First-principles data

According to DFT-PBE, Sn3Ga2In [I-4m2] (remark: doubtful: the cell and its end members may not have kept one structure) has a mixing energy relative to GaSn and InSn in the I-4m2 structure of 12.8 meV atom⁻¹.

At the DFT-PBE level, In2GaSn3 [I-4m2] (remark: doubtful: the cell and its end members may not have kept one structure) shows a mixing energy relative to GaSn and InSn in the I-4m2 structure of 10.81 meV atom⁻¹.